Calculations on Os at the Zr position (Os_Zr) in baddeleyite (zirconium(IV) oxide) (charge 0, spin 1, about C1 symmetry, nucleus: Zr with 7 O at 2.04 to 2.31 Å, 3.41 Å from the atom with the most spin) with r²SCAN on HSE06 geometries (remark: hardly checked against measurements for such a metal; the isotropic part lacks core polarization; in a test radical the isotropic part was over 25% off the all-electron value) yield an axial hyperfine parameter b of ⁹¹Zr (defined by A∥ = a + 2b) of -0.55 MHz.